Computed values

compound  space group  theory  calculated band gap [eV]  experimental value
NaLaPo2  R-3m  HSE06  1.7  -
Si5O9Br2  R3m, #160  r2SCAN  5.7  -
K4N2O7  Cm, #8  HSE06  2.6  -
Sc2NCl2  R-3m, #166  r2SCAN+rVV10  0.0  -
In2Ba3N2  Cmcm, #63  HSE06  0.0  -
alpha-dicalcium diphosphate  -  r2SCAN  6.3  Ca2P2O7 (phase not stated): optical gap 8.3 eV
NaSi2H  P3m1, #156  r2SCAN+rVV10  1.7  -
RhBiTe  Pc, #7  r2SCAN+rVV10  0.0  -
Au2ICl  Cmme  HSE06  2.3  -
Ra2CaO6  C2/c, #15  HSE06  3.9  -
PbAu2U  P63/mmc, #194  r2SCAN  0.0  -
NbNaSeS  P63mc, #186  r2SCAN+rVV10  0.7  -